Simulation summary

P21/c Hf0.5Zr0.5O2 with 3.12% of the cations replaced by Ba, charge-balanced by O vacancies at 1.56% site concentration, epitaxially strained to the (111) plane of the polar phase at +2% biaxial strain, in its own lowest-energy orientation, single Zr16Hf15BaO63 SQS by DFT-PBEsol (remark: not checked against measurements) → total energy difference with respect to the Pca2_1 ferroelectric film -14.5 meV per formula unit
P21/c HfO2 with 6.25% of the cations replaced by La, charge-balanced by O vacancies at 1.56% site concentration, epitaxially strained to the (001) plane of the polar phase at +1% biaxial strain, in its own lowest-energy orientation, single Hf30La2O63 SQS by DFT-r2SCAN (remark: not checked against measurements) → total energy difference with respect to the Pca2_1 ferroelectric film -27.7 meV per formula unit